Crystal  Space group  System  Functional  Remark  Result
Zn2CdSnO4  Imm2, no. 44  -  SCAN  -  mh* (harmonic average over directions) 0.445 m_e
NbV2S2Se4  P3m1, no. 156  alternating spin-up and spin-down (11-20) planes  rev-vdW-DF2  -  maximum atom-resolved spin moment 0.000 Bohr magnetons
W2Co2Ni3  Cmmm, no. 65  -  hybrid DFT (HSE06)  doubtful: it includes the strain energy of another functional's geometry  formation energy per atom 0.1 eV per atom
Y5AgSe8  I-4  +2.25% shear strain between [001] and [100]  DFT (r2SCAN)  -  ⟨dNN⟩ 2.844 angstrom; smallest first-neighbour distance of yttrium 2.840 angstrom; longest Y–neighbour distance in the first coordination sphere 3.296 angstrom
X2-Y2SiO5  C2/c, no. 15  +1.5% biaxial strain in (010), no Poisson relaxation  DFT (r2SCAN)  -  strain-induced change in total energy 4.662 meV/atom; mean biaxial stress (tension positive) 4.007 GPa
ordered SrSi0.25Ge0.75  Cm, no. 8  -  SevenNet-l3i5 (machine-learned potential)  -  formation energy per atom -0.6 eV per atom
LaPtPO  P4/nmm, no. 129  -  hybrid DFT (HSE06)  -  calculated bandgap 0.0 eV
Nb5Al2C2N  R-3m, no. 166  -  DFT (PBEsol)  -  formation energy per atom -0.7 eV per atom
TaTiNb4Ge4  P4/m, no. 83  biaxially strained by +0.75% in the (110) plane  DFT (r2SCAN)  -  c-axis lattice parameter 3.591 angstrom; density ρ 8.878 g/cm^3; ⟨dNN⟩ 2.602 angstrom; smallest first-neighbour distance of titanium 2.613 angstrom; longest Ti–neighbour distance in the first coordination sphere 2.637 angstrom; lattice strain perpendicular to the (110) planes -0.540 %
SnSc6Te10  R-3m, no. 166  -  r2SCAN+D3(BJ)  -  conduction-band effective mass 0.73 m_e
Sc2PSe  Pmmn, no. 59  biaxially strained by +1.5% in the (001) plane  HSE12  -  D(E) averaged from about 0.2 eV below to about 0.2 eV above EF 0.250 states/eV per atom; strain-induced change in total energy 5.680 meV/atom; mean biaxial stress (tension positive) 3.021 GPa
Hf2Ir2Co2GaAl  P-4m2  -  PET-OMat-S (machine-learned potential)  -  formation energy per atom -0.7 eV per atom
La2Au6In  Fm-3m, no. 225  same cell size and shape as Sr2Au6In  MS2  doubtful  D(E) averaged from about 0.2 eV below to about 0.2 eV above EF 0.587 states/eV per atom
C8H5FN4  P-1, no. 2  under 3 GPa pressure  r2SCAN+rVV10  -  mean atomic volume 9 Å3/atom
K2AgAuSe2  P-6m2, no. 187  -  MACE-MPA-0 (machine-learned potential)  -  Hill shear modulus 13.59 GPa; Young's modulus E in the Hill approximation 35.24 GPa; c11 73.98 GPa; c12 43.47 GPa; c13 9.10 GPa; c33 30.54 GPa
ZnCdSbN3  Cm, no. 8  -  SevenNet-0+D3(BJ) (machine-learned potential)  -  mean atomic volume 14 Å3/atom
C38H22  P21/c  at 2 GPa  rVV10  doubtful: two programs disagree under rVV10  conduction-band effective mass 2.74 m_e
VMoSe3Te  Cm, no. 8  -  OFR2  doubtful: it includes the strain energy of another functional's geometry  formation energy per atom -0.6 eV per atom
Y4FeZn3  P4/mmm  -  HSEsol  doubtful: the cell isn't fully relaxed  D(E) averaged from about 0.2 eV below to about 0.2 eV above EF 0.605 states/eV per atom; near-EF spin polarization -7.82 %; maximum atom-resolved spin moment 2.811 Bohr magnetons
Cu3Ag  Pmm2, no. 25  -  WC  -  formation energy per atom 0.1 eV per atom
CrTi5ZrN7  R3m, no. 160  -  hybrid DFT (HSE06)  -  calculated bandgap 0.0 eV
Li7Cu  Fmmm, no. 69  same cell size and shape as Au7Cu  DFT (LDA)  -  D(E) averaged from about 0.2 eV below to about 0.2 eV above EF 0.446 states/eV per atom
RuFe2Al3  P4/mmm  -  SevenNet-l3i5 (machine-learned potential)  -  formation energy per atom -0.5 eV per atom
ordered NaBr0.5I0.5  -  freestanding sheet  HSEsol  -  calculated bandgap 5.1 eV